HSE06 predicts that defect chalcopyrite zinc thiogallate has a calculated VBM–CBM gap of 3.6 eV.
DD-r²SCANH with spin-orbit coupling gives Mg7HgCd8Te8Se8 in P1, triclinic a calculated VBM–CBM gap of 1.8 eV.
HSE06 predicts that Ruddlesden-Popper Ca4Ti3O10 has a calculated VBM–CBM gap of 4.0 eV.
r²SCAN+rVV10 predicts that MgAl2GeN4 in I-42m, tetragonal has a calculated VBM–CBM gap of 3.9 eV.